DFT results

Within RPBE//rev-vdW-DF2, TiCpCl3 adsorbed on Si/Ti-terminated Ti5Si3(0001) (remark: the same calculation in rev-vdW-DF2 missed its lab check on binding energies; the program warned about an electronic state) is found to have a harmonic Gibbs free energy of adsorption at 10 Pa and 200 °C of 0.41 eV, a harmonic Gibbs free energy of adsorption at 10 Pa and 300 °C of 0.70 eV and a harmonic Gibbs free energy of adsorption at 10 Pa and 400 °C of 0.99 eV.